First-principles data

## BaIrGe in No. 129, (1 0 0) slab, film 6.3 angstroms in thickness
r²SCAN results
E_vac − EF: 2.38 eV

## Zr2Zn3 in No. 127, (1 0 0) slab, film 12.9 angstroms in thickness
v2-sregTM results
E_vac − EF: 3.40 eV